Simulation summary

Within DFT-PBEsol, Be4TeO3 (P-43m) (remark: doubtful: the cell and its end members may not have kept one structure) is found to have an alloy formation enthalpy from the F-43m parent compounds BeTe and BeO of 727.0 meV per atom.